Computed values

RPBE gives ScCuPb(10-12) (P6_3mc) (remark: on the Cu side of (10−12), nearest to Cu) a RPBE energy of CH4 fragments coadsorbed on neighboring sites of -0.16 eV.
RPBE predicts that PdAsSe(100) (P2_13) has a RPBE energy of CH4 fragments coadsorbed on neighboring sites of 2.00 eV.
RPBE gives ScIrSb(111) (F-43m) a RPBE energy of CH4 fragments coadsorbed on neighboring sites of -0.05 eV.
RPBE gives C15 LaPt2(111) (Fd-3m) (remark: on (111), nearest to La and Pt) a RPBE energy of CH4 fragments coadsorbed on neighboring sites of 0.06 eV.
RPBE gives ThCuGe(10-12) (P6_3/mmc) a RPBE energy of CH4 fragments coadsorbed on neighboring sites of 0.08 eV.
RPBE gives Pd2Ga3(01-11) (P-3m1) a RPBE energy of CH4 fragments coadsorbed on neighboring sites of 1.08 eV.
RPBE predicts that ThCuSi(0001) (P6_3/mmc) has a RPBE energy of CH4 fragments coadsorbed on neighboring sites of -0.75 eV.
RPBE gives SmPd2Au3(011) (Imm2) a RPBE energy of CH4 fragments coadsorbed on neighboring sites of 1.13 eV.
RPBE gives C15 ScAl2(111) (remark: on the Sc side of (111), nearest to Al and Sc) a RPBE energy of CH4 fragments coadsorbed on neighboring sites of 0.43 eV.
RPBE predicts that the (010) surface of IrCu4Ga (Cmmm) has a RPBE energy of CH4 fragments coadsorbed on neighboring sites of 0.22 eV.
RPBE gives Pt2InSn2(0001) (P6_3/mmc) (remark: on (0001), nearest to Pt and Sn) a RPBE energy of CH4 fragments coadsorbed on neighboring sites of 0.86 eV.
RPBE predicts that ThIrZn(210) (Pnma) (remark: on (210), nearest to Ir and Th) has a RPBE energy of CH4 fragments coadsorbed on neighboring sites of 0.77 eV.
RPBE predicts that GdNiGe(011) (Pnma) has a RPBE energy of CH4 fragments coadsorbed on neighboring sites of -0.05 eV.
RPBE gives Y2Pd2In(201) (P4/mbm) a RPBE energy of CH4 fragments coadsorbed on neighboring sites of 0.95 eV.
RPBE predicts that the (011) surface of CoP (Pnma) (remark: on (011), nearest to Co) has a RPBE energy of CH4 fragments coadsorbed on neighboring sites of 2.27 eV.
RPBE gives C15 YAl2(111) (remark: on the Y side of (111), nearest to Al and Y) a RPBE energy of CH4 fragments coadsorbed on neighboring sites of 0.42 eV.